Computed values

compound, space group, method, result
Ag3 Al1 Ba1, Cmcm, r2SCAN, elastic constant (C11) 74.5 GPa; elastic constant (C12) 47.7 GPa; elastic constant (C13) 40.2 GPa; elastic constant (C22) 83.0 GPa; elastic constant (C23) 33.4 GPa; elastic constant (C33) 74.3 GPa
Cu3 O12 Ru4 Sr1, Im-3, r2SCAN, site moments (Cu) -0.41 μB; site moments (Ru) 0.94 μB; site moments (O) 0.10 μB